Simulation summary

We ran PBEsol+D3(BJ) on monoclinic Ba₂LuBiO₆ (space group #12) and found that its ΔE relative to R3̄ is -0.32 meV atom⁻¹.